DFT results

r2SCAN+rVV10 run on RhSr₂As (Amm2) finished: states at the Fermi level = 0.32 per eV per atom
r2SCAN run on Hg₂K₆O (Fm3̄m) finished: states at the Fermi level = 0.59 per eV per atom